AlMe2Cl adsorbed on Si(111), with one OH on each top Si atom, coverage 0.87 per nm², intact
functional: CCSD(T)-corrected RPA+rSE//r2SCAN+rVV10
remark: not checked against measurements; an idealized termination; counts from the monomer, though the vapour can be largely dimers
adsorption energy (negative if bound): -1.48 eV

SiF4 adsorbed on Ru(0001)
functional: r2SCAN+rVV10//rev-vdW-DF2
remark: the same calculation in rev-vdW-DF2 missed its lab check
adsorption energy (negative if bound): -0.33 eV
formation energy (against HF(g), SiH4(g) and H2(g)): -5.87 eV

SiH2I2 adsorbed on the fluorinated α-Al2O3(0001) surface with a bridging F density of 15.3 nm⁻², coverage 0.73 per nm², intact
functional: r2SCAN+rVV10
remark: not checked against measurements
adsorption energy (negative if bound): -0.34 eV

H2Se on amorphous HfO2 with 6.7 OH/nm², coverage 0.84 per nm², intact
functional: ωB97M-V//r2SCAN+rVV10
remark: not checked against measurements; one small patch, and a learned potential made the glass
adsorption energy (negative if bound): -0.65 eV

CF2 on the bare surface of amorphous InGaZnO4, coverage 0.86 per nm², intact
functional: r2SCAN+rVV10
remark: not checked against measurements; one small patch, and a learned potential made the glass; at best metastable, as a reacted form is lower in r2SCAN+rVV10; a bond of the surface opens
adsorption energy (negative if bound): -3.00 eV

SiMe3Cl adsorbed on α-quartz SiO2(0001) with 9.7 geminal silanols per nm², coverage 0.70 per nm², intact
functional: ωB97M-V//r2SCAN+rVV10
remark: the same calculation in r2SCAN+rVV10 missed its lab check
adsorption energy (negative if bound): -0.42 eV

SiH3Br adsorbed on Si-terminated C54 TiSi2(111) with 17.6 × 10¹⁴ atoms/cm² of predeposited Si, 1.36 nm² cell
functional: r2SCAN+rVV10//rev-vdW-DF2
remark: the same calculation in rev-vdW-DF2 missed its lab check on clean surfaces; the surface itself rearranges; the layer rearranges into a lower form than its reference; the layer has a lower arrangement that the search missed; the search may have missed a lower arrangement of the layer
adsorption energy (negative if bound): -0.43 eV

Mo(acac)3 adsorbed on the Mo(110) surface, acac: acetylacetonate
functional: optB88-vdW//rev-vdW-DF2
remark: the same calculation in rev-vdW-DF2 missed its lab check
adsorption energy (negative if bound): -6.50 eV
formation energy (against Mo(s), CH4(g), H2O(g) and H2(g)): 8.34 eV